With r2SCAN, we obtain for an O_3≡Si• defect near the SiO2/Si(110) interface (model 2) (3.5 Å into the amorphous SiO2 from interface 1, total charge 0, reaction: Si• + H2 → Si-H + H) (remark: one path at one site in one model; the same calculation in HSE06 missed its lab check) an energy of the initial state relative to the neutral dangling bond alone and H2 in the gas of 0.06 eV, an energy of the transition state relative to the neutral dangling bond alone and H2 in the gas of 0.70 eV, an energy of the final state relative to the neutral dangling bond alone and H2 in the gas of 0.50 eV and a reaction energy from separated reactants to separated products of 0.56 eV.
With r2SCAN, we obtain for a Si dangling bond (three C back bonds) near the interface of SiO2 with the polar faces of 4H-SiC (0.8 Å into the 4H-SiC from interface 1, the Si face, (0001), of 4H-SiC against SiO2, total charge 0, reaction: Si• + H2 → Si-H + H) (remark: one path at one site in one model; the released atom ends up bonded, not free; the same calculation in HSE06 missed its lab check) an energy of the initial state relative to the neutral dangling bond alone and H2 in the gas of 0.06 eV, an energy of the transition state relative to the neutral dangling bond alone and H2 in the gas of 0.93 eV, an energy of the final state relative to the neutral dangling bond alone and H2 in the gas of -1.15 eV and a reaction energy from separated reactants to separated products of 1.03 eV.